Relaxed structures from a DFT study of an ordered monolayer of the thiol C7H8S (R-SH → RS* + H*, R = benzyl, H* on a surface anion) on bare monoclinic ZrO2(-111)

They can include metastable forms, forms that only their symmetry keeps from distorting, and reference structures, such as a clean host or a free molecule. Many lattices were held, and may come from another functional. Learned potentials proposed many of the starting structures, and made any amorphous part.

A slab (14 C, 16 H, 24 O, 2 S and 12 Zr atoms), relaxed in rev-vdW-DF2 with the first 12 atoms held:
68
Lattice="6.3199 3.705 0 -5.6504 3.705 0 0 0 36" pbc="T T F"
O -3.968 3.232 1
O 5.032 4.147 1.446
O -1.214 4.237 1.537
Zr -2.443 2.347 1.899
O 2.582 4.364 1.926
O 1.8 2.027 2.142
Zr 3.832 2.599 2.155
Zr 0.589 0.353 2.428
Zr 0.657 3.833 2.431
O 0.226 5.848 2.948
O -0.562 2.257 3.149
O -3.377 3.098 3.498
O 3.765 2.96 4.148
O 1.053 3.922 4.531
O 0.241 0.307 4.754
Zr -0.107 5.776 5.066
O -1.403 4.167 5.214
Zr -0.279 2.313 5.334
Zr -3.366 3.576 5.508
O -2.23 1.721 5.607
Zr 2.802 3.846 5.798
O 1.782 1.877 6.093
O 1.65 5.695 6.345
O 4.542 2.902 6.671
O -0.23 2.806 7.378
O -3.036 3.675 7.664
O 2.417 3.734 7.91
Zr 1.484 1.787 8.266
Zr 2.067 5.769 8.504
O 0.243 0.169 8.605
Zr 4.544 3.28 8.676
O -2.21 1.571 8.957
Zr -1.311 3.601 8.974
O 0.146 5.167 8.99
O -2.366 5.457 9.351
O 0.367 2.616 9.992
H 0.093 1.922 10.625
S -3.087 2.899 10.944
S 4.912 3.651 11.497
H 2.345 1.487 11.622
H 0.649 5.452 11.611
H 3.629 3.686 11.93
C -3.605 4.232 12.083
H -1.009 5.042 12.086
H -4.706 4.249 12.151
C -0.199 5.774 12.237
H -1.587 2.585 13.103
H 1.764 4.393 13.426
C -3.058 4.116 13.493
C 0.209 5.866 13.684
C -2.027 3.242 13.859
C 1.249 5.046 14.139
H 1.214 1.912 14.214
H 4.416 3.67 14.261
C 2.029 1.231 14.483
C -0.431 6.712 14.597
C -1.57 3.193 15.179
H -0.763 2.505 15.445
C 1.639 5.063 15.478
H 2.462 4.426 15.812
C -3.172 4.882 15.8
C -0.046 6.728 15.937
C -2.14 4.009 16.154
C 0.989 5.905 16.382
H 2.017 1.818 16.556
H 5.095 3.691 16.638
H -1.78 3.971 17.184
H 1.301 5.932 17.428

A slab (14 C, 16 H, 24 O, 2 S and 12 Zr atoms), relaxed in rev-vdW-DF2 with the first 12 atoms held:
68
Lattice="6.3199 3.705 0 -5.6504 3.705 0 0 0 36" pbc="T T F"
O -3.968 3.232 1
O 5.032 4.147 1.446
O -1.214 4.237 1.537
Zr -2.443 2.347 1.899
O 2.582 4.364 1.926
O 1.8 2.027 2.142
Zr 3.832 2.599 2.155
Zr 0.589 0.353 2.428
Zr 0.657 3.833 2.431
O 0.226 5.848 2.948
O -0.562 2.257 3.149
O -3.377 3.098 3.498
O 3.763 2.962 4.143
O 1.044 3.905 4.523
O 0.248 0.315 4.747
Zr -0.102 5.774 5.062
Zr -0.27 2.306 5.334
O -1.393 4.168 5.258
Zr -3.366 3.558 5.513
O -2.223 1.723 5.597
Zr 2.79 3.866 5.78
O 1.811 1.867 6.099
O 1.65 5.692 6.301
O 4.548 2.962 6.646
O -0.228 2.738 7.395
O -3.018 3.606 7.715
O 2.46 3.756 7.904
Zr 1.524 1.752 8.249
O 0.233 0.161 8.555
Zr 4.548 3.287 8.619
Zr 2.066 5.745 8.593
O 0.088 5.133 8.777
Zr -1.257 3.578 8.987
O -2.227 1.571 9.239
O -2.34 5.457 9.335
O 0.492 2.575 9.954
H 0.322 1.885 10.629
S 1.856 6.493 11.094
H 0.029 4.8 11.544
H 3.816 5.192 11.648
H 2.665 1.759 11.651
S -1.076 4.032 11.814
H 2.332 4.238 11.79
C 2.787 5.215 12.041
H 4.113 2.623 12.22
C -2.149 5.419 12.362
H 1.073 2.455 13.253
C 2.802 5.374 13.539
H 4.789 4.529 13.711
H 0.854 6.287 13.702
C -2.645 5.337 13.782
C 1.721 2.113 14.068
C 3.913 4.903 14.255
C 1.711 5.884 14.251
H -0.839 4.503 14.624
C -1.838 4.895 14.836
C 1.263 2.184 15.384
H 0.261 2.57 15.586
C 1.711 5.888 15.646
C 3.911 4.899 15.65
H 4.78 4.514 16.191
C -2.298 4.955 16.151
H 0.848 6.289 16.185
C 2.081 1.756 16.43
C 2.806 5.385 16.35
H -1.659 4.6 16.964
H 2.802 5.384 17.443
H 1.725 1.806 17.462

A slab (14 C, 16 H, 24 O, 2 S and 12 Zr atoms), relaxed in rev-vdW-DF2 with the first 12 atoms held:
68
Lattice="6.3199 3.705 0 -5.6504 3.705 0 0 0 36" pbc="T T F"
O -3.968 3.232 1
O 5.032 4.147 1.446
O -1.214 4.237 1.537
Zr -2.443 2.347 1.899
O 2.582 4.364 1.926
O 1.8 2.027 2.142
Zr 3.832 2.599 2.155
Zr 0.589 0.353 2.428
Zr 0.657 3.833 2.431
O 0.226 5.848 2.948
O -0.562 2.257 3.149
O -3.377 3.098 3.498
O 3.772 2.98 4.145
O 1.057 3.92 4.53
O 0.245 0.321 4.751
Zr -0.107 5.784 5.076
O -1.407 4.169 5.172
Zr -0.276 2.327 5.331
Zr -3.365 3.595 5.497
O -2.213 1.732 5.65
Zr 2.82 3.84 5.791
O 1.774 1.897 6.106
O 1.663 5.695 6.321
O 4.527 2.863 6.679
O -0.198 2.924 7.39
O -3.004 3.688 7.635
O 2.436 3.786 7.925
O 0.204 0.172 8.339
Zr 1.493 1.805 8.274
Zr 2.13 5.82 8.449
Zr 4.538 3.405 8.713
O -2.213 1.647 9.001
Zr -1.317 3.582 8.99
O -2.275 5.477 9.207
O 0.293 5.134 9.28
O 0.33 2.526 9.976
H 0.138 5.605 10.228
H 0.174 1.817 10.642
S -3.453 3.523 10.74
S 5.217 3.29 11.358
H 2.839 2.771 11.742
H 3.529 5.09 11.652
C 2.894 5.908 12.023
H -1.747 5.118 12.131
H 1.852 5.564 12.133
C 3.782 2.501 12.243
H -0.96 1.821 13.117
C -2.904 2.741 13.326
H 1.716 3.625 13.617
C 3.741 2.875 13.698
C -1.608 2.428 13.758
H -4.727 3.792 13.809
H 0.082 5.863 14.118
C -3.729 3.51 14.158
C 2.592 3.453 14.252
C -0.811 6.341 14.533
C -1.171 2.819 15.025
H -0.167 2.543 15.358
C -3.295 3.894 15.427
C 2.553 3.816 15.6
C 4.809 3.002 15.876
C -2.02 3.537 15.869
H 1.654 4.286 16.009
H -3.954 4.483 16.071
C 3.666 3.602 16.414
H 0.033 6.526 16.508
H -1.683 3.835 16.864
H 3.646 3.908 17.463

A slab (14 C, 16 H, 24 O, 2 S and 12 Zr atoms), relaxed in rev-vdW-DF2 with the first 12 atoms held:
68
Lattice="6.3199 3.705 0 -5.6504 3.705 0 0 0 36" pbc="T T F"
O -3.968 3.232 1
O 5.032 4.147 1.446
O -1.214 4.237 1.537
Zr -2.443 2.347 1.899
O 2.582 4.364 1.926
O 1.8 2.027 2.142
Zr 3.832 2.599 2.155
Zr 0.589 0.353 2.428
Zr 0.657 3.833 2.431
O 0.226 5.848 2.948
O -0.562 2.257 3.149
O -3.377 3.098 3.498
O 3.758 2.944 4.146
O 1.041 3.901 4.525
O 0.249 0.312 4.745
Zr -0.104 5.773 5.064
Zr -0.27 2.297 5.334
O -1.388 4.168 5.287
Zr -3.366 3.557 5.516
O -2.233 1.723 5.571
Zr 2.793 3.86 5.779
O 1.807 1.862 6.11
O 1.647 5.689 6.303
O 4.572 2.999 6.65
O -0.261 2.662 7.402
O -3.039 3.601 7.726
O 2.451 3.74 7.893
Zr 1.495 1.743 8.274
Zr 4.538 3.289 8.632
Zr 2.056 5.714 8.577
O -5.395 3.845 8.713
O 0.046 5.147 8.715
Zr -1.263 3.579 8.979
O -2.238 1.579 9.225
O -2.362 5.46 9.36
O 0.504 2.664 9.941
H 0.995 3.32 10.5
H -0.472 5.973 11.139
H 6.148 3.765 11.213
S 1.885 5.503 11.172
C 0.393 6.455 11.64
H -2.414 2.584 11.743
S -1.543 3.652 11.82
H -3.757 4.562 11.774
H 3.12 2.102 12.022
C -2.852 4.807 12.353
H 4.185 4.321 12.765
C 0.098 6.57 13.12
C 4.733 3.747 13.521
H 0.935 2.577 13.567
C -3.143 4.815 13.838
H 1.573 5.15 13.797
C 0.777 5.836 14.097
C 1.492 1.969 14.29
H -1.662 3.361 14.436
C -2.454 4.037 14.771
C 4.399 3.89 14.866
H 3.602 4.58 15.158
C 0.449 5.986 15.447
C 1.188 2.057 15.646
C 5.087 3.157 15.836
H 0.393 2.73 15.978
C -2.761 4.123 16.132
H 0.997 5.411 16.2
C 1.89 1.283 16.575
H -2.209 3.508 16.848
H 4.829 3.267 16.892
H 1.649 1.348 17.639

A slab (7 C, 8 H, 24 O, 1 S and 12 Zr atoms), relaxed in rev-vdW-DF2 with the first 12 atoms held:
52
Lattice="6.3199 3.705 0 -5.6504 3.705 0 0 0 36" pbc="T T F"
O -3.968 3.232 1
O 5.032 4.147 1.446
O -1.214 4.237 1.537
Zr -2.443 2.347 1.899
O 2.582 4.364 1.926
O 1.8 2.027 2.142
Zr 3.832 2.599 2.155
Zr 0.589 0.353 2.428
Zr 0.657 3.833 2.431
O 0.226 5.848 2.948
O -0.562 2.257 3.149
O -3.377 3.098 3.498
O 3.765 2.962 4.148
O 1.05 3.912 4.526
O 0.243 0.315 4.753
Zr -0.101 5.772 5.057
O -1.4 4.168 5.221
Zr -0.279 2.314 5.338
Zr -3.369 3.573 5.51
O -2.226 1.72 5.608
Zr 2.795 3.856 5.79
O 1.785 1.878 6.107
O 1.65 5.693 6.314
O 4.548 2.913 6.666
O -0.233 2.81 7.394
O -3.015 3.652 7.667
O 2.442 3.748 7.907
Zr 1.498 1.78 8.265
Zr 2.086 5.757 8.534
O 0.253 0.173 8.577
Zr 4.571 3.27 8.638
O -2.142 1.556 9.017
Zr -1.31 3.586 8.992
O 0.14 5.181 8.999
O -2.358 5.466 9.346
O 0.405 2.644 9.99
H 0.892 3.26 10.573
S -3.355 2.779 10.885
H 0.668 0.877 11.233
H 4.689 4.139 11.578
C -4.587 3.758 11.841
C 4.935 3.183 12.063
H 2.866 2.603 12.298
C 0.625 6.558 12.303
C 3.908 2.337 12.498
H -4.063 4.193 12.707
C 0.919 5.364 12.984
C -1.438 4.859 13.169
H 1.963 5.1 13.171
C -0.103 4.522 13.413
H -2.229 4.191 13.512
H 0.137 3.598 13.946

A slab (7 C, 8 H, 24 O, 1 S and 12 Zr atoms), relaxed in rev-vdW-DF2 with the first 12 atoms held:
52
Lattice="6.3199 3.705 0 -5.6504 3.705 0 0 0 36" pbc="T T F"
O -3.968 3.232 1
O 5.032 4.147 1.446
O -1.214 4.237 1.537
Zr -2.443 2.347 1.899
O 2.582 4.364 1.926
O 1.8 2.027 2.142
Zr 3.832 2.599 2.155
Zr 0.589 0.353 2.428
Zr 0.657 3.833 2.431
O 0.226 5.848 2.948
O -0.562 2.257 3.149
O -3.377 3.098 3.498
O 3.766 2.963 4.149
O 1.051 3.915 4.527
O 0.242 0.314 4.753
Zr -0.099 5.773 5.058
O -1.399 4.168 5.218
Zr -0.278 2.315 5.34
Zr -3.366 3.575 5.509
O -2.225 1.72 5.611
Zr 2.797 3.854 5.79
O 1.786 1.879 6.104
O 1.653 5.694 6.314
O 4.547 2.909 6.67
O -0.229 2.812 7.392
O -3.013 3.664 7.665
O 2.439 3.742 7.911
Zr 1.499 1.779 8.269
Zr 2.082 5.76 8.519
O 0.252 0.175 8.574
Zr 4.569 3.273 8.644
O -2.141 1.561 8.987
Zr -1.312 3.586 8.992
O 0.143 5.178 8.988
O -2.356 5.467 9.369
O 0.405 2.641 9.997
H 0.925 3.291 10.51
S -3.344 2.739 10.869
H 1.072 1.054 11.446
C -4.46 3.761 11.89
H -1.154 1.363 12.009
C 0.507 6.859 12.158
C 5.056 4.011 12.263
H 1.168 4.811 12.334
C 0.323 5.496 12.443
C 3.829 3.537 12.735
H -3.944 3.88 12.857
H 3.005 4.241 12.856
C -0.906 5.018 12.893
C 3.675 2.196 13.072
H -1.026 3.956 13.126
H 2.725 1.843 13.475

A slab (7 C, 8 H, 24 O, 1 S and 12 Zr atoms), relaxed in rev-vdW-DF2 with the first 12 atoms held:
52
Lattice="6.3199 3.705 0 -5.6504 3.705 0 0 0 36" pbc="T T F"
O -3.968 3.232 1
O 5.032 4.147 1.446
O -1.214 4.237 1.537
Zr -2.443 2.347 1.899
O 2.582 4.364 1.926
O 1.8 2.027 2.142
Zr 3.832 2.599 2.155
Zr 0.589 0.353 2.428
Zr 0.657 3.833 2.431
O 0.226 5.848 2.948
O -0.562 2.257 3.149
O -3.377 3.098 3.498
O 3.765 2.958 4.148
O 1.05 3.915 4.527
O 0.242 0.311 4.752
Zr -0.1 5.771 5.057
O -1.401 4.168 5.228
Zr -0.28 2.312 5.338
Zr -3.369 3.572 5.512
O -2.229 1.72 5.604
Zr 2.792 3.854 5.791
O 1.786 1.874 6.103
O 1.649 5.695 6.329
O 4.552 2.919 6.661
O -0.229 2.798 7.387
O -3.032 3.657 7.677
O 2.434 3.735 7.901
Zr 1.491 1.782 8.274
Zr 2.078 5.749 8.542
O 0.259 0.162 8.642
Zr 4.564 3.258 8.631
O 0.131 5.168 8.94
O -2.155 1.542 8.978
Zr -1.314 3.594 8.983
O -2.36 5.465 9.368
O 0.401 2.674 9.969
H 0.228 2.075 10.718
S -3.192 2.745 10.893
H -1.05 0.841 11.345
H 1.457 1.142 11.631
C 5.335 3.709 12.049
C -4.091 3.842 12.065
H 3.187 3.585 12.184
C 4.138 3.176 12.537
C 0.926 6.947 12.507
H -3.419 3.94 12.93
C 0.938 5.897 13.439
C -1.48 5.862 13.49
H 1.899 5.514 13.796
C -0.251 5.36 13.927
H -2.41 5.474 13.908
H -0.22 4.56 14.671
